hcp Ca, started as hcp; PBE (remark: doubtful: it includes the strain energy of another functional's geometry); energy relative to the fcc structure 2.02 meV/atom